- RbHg4As3 (space group P4/mmm, #123): LAK (remark: doubtful: it includes the strain energy of another functional's geometry) formation energy from the elements 0.15 eV/atom
- AuAg3 (space group R-3m, #166): DFT (PBEsol) formation energy from the elements -0.02 eV/atom
- HfNbS4 (space group P2/m, #10), sheet, thickness 1 layer: DFT-LDA (remark: doubtful: it includes the strain energy of another functional's geometry) formation energy from the elements -1.35 eV/atom
- Zr5SiSb3 (space group P63/mcm, #193): MACE-MPA-0 (machine-learned potential) formation energy from the elements -0.81 eV/atom
- Cd2V2O7 (space group C2/m, #12): DFT (r2SCAN) formation energy from the elements -2.17 eV/atom
- Mo3Se2S4 (space group P1, #1), sheet, thickness 1 layer: PBE+D3(BJ) formation energy from the elements -0.80 eV/atom
- ordered In0.5Al0.5As0.5Sb0.5 (space group P3m1, #156): DFT-LDA formation energy from the elements -0.15 eV/atom
- HfNiGeSi (space group Pmn21, #31): PET-OMat-S (machine-learned potential) formation energy from the elements -0.42 eV/atom
- ScAlBr4Cl2 (space group P-1, #2): PW91 (remark: doubtful: it includes the strain energy of another functional's geometry) formation energy from the elements -1.55 eV/atom
- Ti3CoPd2Ge3 (space group Amm2): DFT (PBE) formation energy from the elements -0.64 eV/atom
- Co3PdSi4 (space group R3, #146): SevenNet-l3i5 (machine-learned potential) formation energy from the elements -0.53 eV/atom
- CuSc (space group Cmcm, #63): PET-OMAD-S (machine-learned potential) formation energy from the elements -0.24 eV/atom
- SrCd2PSb (space group P3m1, #156): vdW-DF-cx formation energy from the elements -0.55 eV/atom
- CsCd4P3 (space group R-3m): DFT (PBEsol) formation energy from the elements -0.19 eV/atom
- Mg2Y4GeSb3 (space group Amm2, #38): PET-MAD-S 1.6 (machine-learned potential) formation energy from the elements -0.92 eV/atom
- PbSiGe2 (space group Pmn21, #31): r²SCAN+SOC (remark: doubtful: it includes the strain energy of another functional's geometry) formation energy from the elements 0.19 eV/atom